HfNb₂CN₂ [P3m1] (+3% biaxial strain in the (0001) plane, other dimensions held) was studied in SevenNet-0 (machine-learned potential), where its strain energy per atom equals 39.02 meV atom⁻¹ and its half-trace of the in-plane stress tensor (compression negative) equals 17.02 GPa.

ReO3-type tungstia (-2% uniaxial strain along [110]) was studied in MACE-MPA-0 (machine-learned potential), where its minimum optical phonon frequency ω_min at the Γ point (imaginary modes negative) equals -110.9 1/cm.

SnSi₂Ge₃ [Cc] was studied in PET-OMat-S (machine-learned potential), where its Hill-averaged shear modulus GH equals 42.03 GPa, its Young's modulus E in the Hill approximation equals 102.5 GPa, its highest Gamma-point phonon wavenumber of the calculated cell equals 382.8 1/cm and its energy difference ΔE with respect to the Imm2 ordered configuration equals -3.099 meV atom⁻¹.

Within r2SCAN meta-GGA, HfZrTiN₃ [P3̄m1] (P-3m1 order with 0% unlike pairs) (remark: doubtful: it includes the strain energy of another functional's geometry) is found to have an energy difference ΔE with respect to the P3m1 ordered configuration of 5.175 meV atom⁻¹.

Within SevenNet-l3i5 (machine-learned potential), Ga₆PAs₅ [P3m1] is found to have a K0 of 62 GPa.

Within PET-MAD-S 1.6 (machine-learned potential), a sheet of Zr2Se3S3 (+1% biaxial strain in its plane) is found to have a strain energy per atom of 1.611 meV atom⁻¹ and an average in-plane stress (tensile positive) of 1.013 N/m.

Within HSE06@PBE, HfGe₂N₄ [R3m] is found to have a calculated band-gap energy of 2.14 eV.

A 2D form of ordered AlSe₀.₅S₀.₅ was studied in PBEsol+D3(BJ), where its calculated Eg (direct) equals 1.934 eV.